Pb7SnS6Se2 (space group P2/m, No. 10) ((100) biaxial strain, ε = +1.5%) was studied in LDA (remark: doubtful: the gap is so narrow that the bands may be crossed or inverted), where its calculated VBM–CBM gap equals 0.08 eV.